Calculated properties

r2SCAN meta-GGA gives the CsCl-type NiAl Σ75 (3 -4 0)/(2 -11 10) asymmetric grain boundary (θ = 52.2°) with Cl solute atoms (minimum-energy arrangement found, solute density 3.25 atoms nm⁻²) (remark: not checked against measurements; the solute changed the boundary's structure; a lower structure may exist) an average segregation energy per solute atom relative to the most stable site in bulk NiAl (negative if bound) of -5.86 eV.